DFT results

Within DFT-PBEsol, the band of the bend of OH bonded to Hf and Si (mixed with the Si-O stretch of OH bonded to Si; bend of OH bonded to Si; the higher in wavenumber of 2 such; 2 modes per cell) at the reacting site before the step Hf-O-H* + ZrCl4 → Hf-O-ZrCl3* + HCl (earlier: HfCl4 binds at O-H and loses Cl as HCl, then H2O replaces the grafted group's Cl with OH, releasing HCl (three times)) on alpha-cristobalite SiO$_2$ (101) surface carrying 4.9 × 10¹⁴ single silanols/cm² (1.6 nm² cell) (remark: not checked against measurements) is found to have a per-cell infrared absorption intensity for light polarized normal to the surface of 280 km/mol.